At the DFT (r2SCAN) level, In2Y (P6/mmm, #191) shows a NN In–In separation of 2.85 Å and a minimum Y–In interatomic distance of 3.36 Å.

At the DFT (r2SCAN) level, Ba3ZrNb5O12 (P4/nmm) shows a ΔEf of -3.0 eV atom⁻¹.

At the hybrid DFT (HSE06) level, Nb2La5O12 (C2/m, #12) shows a calculated direct gap Eg^dir of 1.87 eV.

At the DFT (r2SCAN) level, RaSi7P10 (P1, #1) shows an average atomic basin volume of radium from Bader analysis of 30.3 Å^3, an average atomic basin volume of silicon from Bader analysis of 9.0 Å^3 and an average atomic basin volume of phosphorus from Bader analysis of 28.4 Å^3.

At the r²SCAN+rVV10 level, CuCaCsCl4 (P2_1/m, #11) shows an energy separation between the two highest valence bands of 0.03 eV.

At the r²SCAN+rVV10 level, Ga3AsTe2Se (Cm, #8) shows a B/G of 1.55, a longitudinal sound velocity of 3.81 km/s, a vt of 2.24 km/s, a Debye velocity of 2.49 km/s, a θD of 247 K and an amorphous limit of the lattice thermal conductivity of 0.51 W/mK.

At the DFT (r2SCAN) level, NiTaAs (Pnma, #62) shows an elastic stiffness constant C11 of 305 GPa, an elastic stiffness constant C12 of 177 GPa, an elastic stiffness constant C13 of 130 GPa, an elastic stiffness constant C22 of 321 GPa, an elastic stiffness constant C23 of 182 GPa and an elastic stiffness constant C33 of 284 GPa.

At the DFT (r2SCAN) level, Ca2SrPN (P4/mmm, #123) shows a calculated direct gap Eg^dir of 0.72 eV.

At the DFT (r2SCAN) level, IrMn2 (Cmcm, #63) shows a ΔEf of -0.4 eV atom⁻¹.

According to DFT (r2SCAN), Zn10AgZr (Pmmm, #47) has a Zr-site Vzz of -3.35 ×10²¹ V/m², a zirconium electric field gradient (EFG) asymmetry parameter of 0.80, a Zr quadrupolar coupling constant CQ (absolute value) of 14.3 MHz, a highest nuclear quadrupole resonance frequency of zirconium of 3.90 MHz, an Ag-site Vzz of 3.44 ×10²¹ V/m² and a silver electric field gradient (EFG) asymmetry parameter of 0.05.

According to DFT (r2SCAN), Rh2Ni3B2 (C2/m, #12) has a hyperbolic window width of 0.00 eV and a mean imaginary part of the interband dielectric function from 800 to 2500 nm of 55.

At the DFT (r2SCAN) level, Nb2GdK2RbO8 (P-3m1, #164) shows a minimum Nb–O interatomic distance of 1.79 Å, a minimum Gd–O interatomic distance of 2.29 Å, a minimum K–O interatomic distance of 2.52 Å and a minimum Rb–O interatomic distance of 3.08 Å.

According to DFT (r2SCAN), GaPd2La2 (C2/m, #12) has a real relative permittivity (n² − k²) at 633 nm of -7.1 and an ε2 at 633 nm of 13.

At the r²SCAN+rVV10 level, IrTi2S6 (C2/m, #12) shows a minimum Ti–S interatomic distance of 2.34 Å and a minimum Ir–S interatomic distance of 2.39 Å.

According to DFT (r2SCAN), Sc2SeS (R-3m, #166) has a Sc-site Vzz of 0.15 ×10²¹ V/m², a scandium electric field gradient (EFG) asymmetry parameter of 0.00, a Sc quadrupolar coupling constant CQ (absolute value) of 0.774 MHz, a highest nuclear quadrupole resonance frequency of scandium of 0.166 MHz, a Se-site Vzz of 2.61 ×10²¹ V/m² and a selenium electric field gradient (EFG) asymmetry parameter of 0.00.

At the r²SCAN+rVV10 level, C15H9BrCl2O (P-1, #2) shows a hole effective mass at 25° from the normal to the ac plane of 6.3 m_e, a hole effective mass mh* at 7° to the [1−1−1] axis of 12 m_e and a hole mass 33° off the a-axis of 25 m_e.

At the r²SCAN+rVV10 level, C10H22N4O10 (C2, #5) shows an electron effective mass m* of 9.50 m_e.

According to DFT (r2SCAN), Ti3HfN4 (Cmmm, #65) has a ratio of absorption cross-section to particle volume for a small sphere suspended in water at wavelengths of 400 to 700 nm of 49 μm²/μm³ and a ratio of absorption cross-section to particle volume for a small sphere suspended in water at wavelengths of 700 to 1350 nm of 1.6 μm²/μm³.

According to hybrid DFT (HSE06), SrCo3P3O12 (Imma, #74) has a calculated direct gap Eg^dir of 1.52 eV.

At the DFT (r2SCAN) level, CoMn2 (Imma, #74) shows a partial DOS of Mn 3d states at EF per eV and Mn atom of 0.41 and a partial DOS of Co 3d states at EF per eV and Co atom of 0.34.

According to DFT (r2SCAN), Ru2Mg2Si (P4/mbm, #127) has a minimum Ru–Si interatomic distance of 2.35 Å and a minimum Mg–Ru interatomic distance of 2.70 Å.

According to r²SCAN+rVV10, TlNp2Br8 (P-1) has a total DOS at the Fermi energy calculated with SOC of 0.46 per eV per atom.

At the DFT (r2SCAN) level, Ca2YCu2Al7 (R-3m) shows a colour parameter L* of 81, a CIE 1976 a* coordinate of 0.00, a b* of -2 and a C* value in CIELAB color space of 2.

According to DFT (r2SCAN), Al2SiO5 (Pnnm) has an elastic stiffness constant C44 of 97.5 GPa, an elastic stiffness constant C55 of 83.8 GPa and an elastic stiffness constant C66 of 118 GPa.